Simulation summary

formula	case	method	bond distance R(Zr–Br) [Å]
gaseous zirconium tetrabromide (ZrBr4)	Zr atom (bonded to 4 Br), free molecule	r²SCAN+rVV10	2.47